First-principles data

formula  symmetry  case  theory  remark  surface energy per unit area [J/m²]
BaNi2P4  Immm  (110) surface, no spin  r2SCAN  -  0.68
LaMg$_2$Bi$_2$  P-3m1  (01-12) surface plane  r²SCAN+rVV10  -  0.55
Ta$_2$IrB$_2$  P4/mbm  (110) surface plane  r2SCAN  -  3.20
InMoO$_3$  R3c  (01-12) surface plane  r²SCAN+U  may be polar  1.42
ordered Mg$_{0.125}$Zn$_{0.875}$Te  F-43m  (210) surface plane  r²SCAN+rVV10  -  0.65
CaSiTeO$_6$  P6$_3$22  (0001) surface plane  r2SCAN  -  1.14
Cu$_2$VTe$_2$  P-3m1  (01-12) surface plane  r²SCAN+rVV10  -  0.46
SbOF  P212121  (201) surface  r²SCAN+D4  -  0.24
Sb$_5$Se$_8$  F-43m  (311) surface plane  r²SCAN+rVV10  -  0.20
PdSiSe$_3$  C2/m  (101) surface plane  r²SCAN+rVV10  -  0.19
TlGaAlI3  P21/m  (11-1) surface  r²SCAN+rVV10  perhaps lowered by a distortion  0.26
Y$_4$ZrRh$_2$N  C2/c  (11-1) surface plane  PBEsol  -  1.41
CuS  F-43m  (211) surface plane  r2SCAN  -  0.59
CsSnBi  Cmc21  (130) surface  r2SCAN  -  0.33
HfZrOs2  Fm-3m  (111) surface  r2SCAN  -  3.00
ordered NaSn$_{0.5}$Ge$_{0.5}$I$_{1.5}$Br$_{1.5}$  P2$_1$/m  (101) surface plane  r²SCAN+rVV10  -  0.15